DFT results

With r2SCAN+D3(BJ), we obtain for Fr2AsOCl4F (I4mm) (remark: doubtful: it includes the strain energy of another functional's geometry) a ΔE_mix vs. I4mm Fr2AsOF5 and I4mm Fr2AsOCl5 of 6.992 meV atom⁻¹.
With PBEsol, we obtain for Fr2AsOClF4 (I4mm, #107) (remark: doubtful: the cell and its end members may not have kept one structure) a ΔE_mix vs. I4mm Fr2AsOF5 and I4mm Fr2AsOCl5 of 25.76 meV atom⁻¹.